First-principles data

Within PET-OMAD-S (machine-learned potential), the (0001) facet of YHg3 (P6_3/mmc, No. 194) (film 9.7 angstroms in thickness) is found to have a surface formation energy of 0.79 J/m2. Within r2SCAN, the (010) facet of YZrSe3 (P2_1/m, No. 11) (film 5.7 angstroms in thickness) is found to have a density of states N(E) averaged over approximately E_F ± 0.2 eV of 0.434 states/eV per atom. A neutral palladium monovacancy (V_Pd) in Heusler TmPd2In (simulation box of 32 atoms) was studied in PBEsol, where its mean outward relaxation of the nearest neighbours around the defect equals -0.033 Å and its maximum displacement of a host atom from its unrelaxed position equals 0.116 Å. Mg2Ge (P-62m) was studied in r2SCAN, where its a-axis lattice constant equals 7.076 Å, its lattice parameter c equals 4.125 Å, its crystal density equals 3.377 g/cc, its average nearest-neighbour interatomic distance equals 2.749 Å and its minimum interatomic distance equals 2.673 Å. Experimentally, Mg2Ge (antifluorite, Fm-3m) has a density of 3099 kg/m³, or 3.099 g/cm³. Ruthenium incorporated on the tantalum sublattice (Ru_Ta) in M-YTaO4 (C2/c, No. 15) (sublattice concentration 1/4) was studied in LDA, where its net spin magnetisation per cell equals 2.999 Bohr magnetons and its maximum spin magnetic moment on a single atom equals 1.825 Bohr magnetons. Within PBEsol, Sc3Hf4Zr4 (Immm, No. 71) is found to have a bulk modulus B_0 of 85 GPa. Within r2SCAN, copper incorporated on the nickel sublattice (Cu_Ni) (next to 12 Ni) in CoNi7 (Fm-3m, No. 225) (sublattice concentration 1/28) is found to have a density of states N(E) averaged over approximately E_F ± 0.4 eV of 1.037 states/eV per atom, an electron spin polarization in an energy window around E_F of -73.59 %, a net spin magnetisation per cell of 27.54 Bohr magnetons and a maximum spin magnetic moment on a single atom of 1.971 Bohr magnetons. Within HSE06, the (11-20) facet of InAl3PAs3 (R3m, No. 160) (film 8.1 angstroms in thickness) is found to have an electron affinity (EA) of 3.94 eV. The (100) facet of Zn2SiF8 (C2/m, No. 12) (film 8.7 angstroms in thickness) was studied in PBEsol, where its electron affinity (EA) equals 4.30 eV. Within r2SCAN+D3(BJ)-ATM, Ag substituting for Mg (site 2 of 2) in Mg2ZnWO6 (R3) (1 in 8) is found to have a net spin magnetisation per cell of 1 Bohr magnetons and a maximum spin magnetic moment on a single atom of 0.441 Bohr magnetons. Within r2SCAN, titanium incorporated on the gallium sublattice (Ti_Ga) in ScGa2AlN4 (Cmmm, No. 65) (sublattice concentration 1/8) is found to have a substitution energy of -2.66 eV. Within PBEsol, RhCoNiAl3 (P4mm, No. 99) (remark: without LO-TO splitting) is found to have a maximum zone-center phonon frequency (no LO-TO splitting) of 397 cm⁻¹. Within PBEsol, VMo3 (Immm, No. 71) (remark: without LO-TO splitting) is found to have a maximum zone-center phonon frequency (no LO-TO splitting) of 289 cm⁻¹. Within PBEsol, tin incorporated on the aluminum sublattice (Sn_Al) in Ru2CoCu4Al (R3m, No. 160) (sublattice concentration 1/4) is found to have a density of states N(E) averaged over approximately E_F ± 0.4 eV of 0.784 states/eV per atom, an electron spin polarization in an energy window around E_F of -14.65 %, a net spin magnetisation per cell of 9.107 Bohr magnetons and a maximum spin magnetic moment on a single atom of 1.610 Bohr magnetons. Within PBEsol, BaSb3 (C2/m, No. 12) is found to have a density of states N(E) averaged over approximately E_F ± 0.4 eV of 0.250 states/eV per atom. Within MS0, a neutral selenium interstitial (Se_i) in Cd4Se3Te (Amm2, No. 38) (simulation box of 32 atoms) is found to have a calculated widest band gap in the vicinity of the Fermi level of 0.860 eV and a calculated gap between the highest occupied and lowest unoccupied levels of 0.860 eV. D03 Mg3Pr was studied in PBEsol+SOC, where its magnetic moment equals 0.58 μ_B/atom. Within r2SCAN+rVV10, a neutral oxygen monovacancy (V_O) (site 3 of 6) in Na4NiTeO6 (P-1, No. 2) (48-site supercell, all Δμ = 0 relative to the elemental phases) is found to have an E_f of 3.48 eV. InAlSe3 (Cc, No. 9) was studied in r2SCAN, where its crystal density equals 4.570 g/cc, its average nearest-neighbour interatomic distance equals 2.407 Å, its a-axis lattice constant equals 6.990 Å, its unit-cell edge length b equals 12.06 Å, its lattice parameter c equals 7.010 Å and its lattice parameter β (conventional cell) equals 111.3 °. Within r2SCAN+rVV10+SOC, potassium incorporated on the barium sublattice (K_Ba) in BaTa4O6 (P4/mmm, No. 123) (sublattice concentration 1/4) is found to have a substitution energy of 1.59 eV. Rh4Ni2In2BC (I4/mmm, No. 139) was studied in HSE06, where its G_VRH equals 59.52 GPa, its polycrystalline Young's modulus (Hill) equals 163.6 GPa, its Γ-point frequency of the computational cell's topmost phonon branch equals 717.4 cm⁻¹, its mixing energy relative to Rh2NiInB and Rh2NiInC in the P4/mmm structure equals 0.697 meV/atom, its Hill-averaged Poisson ratio equals 0.374 and its polycrystalline P-wave velocity equals 5.420 km s⁻¹. Zr3RuAl3Ge2 (P31m, No. 157) was studied in r2SCAN, where its density of states N(E) averaged over approximately E_F ± 0.4 eV equals 0.506 states/eV per atom. Within PET-OMat-S (machine-learned potential), the (100) facet of SrPd2ZnAl (I-4m2, No. 119) (film 6.3 angstroms in thickness) is found to have a surface formation energy of 0.84 J/m2. Within HSEsol, the (010) surface of TaRu (Cmmm) (10.1 Å film) is found to have a work function of 3.92 eV.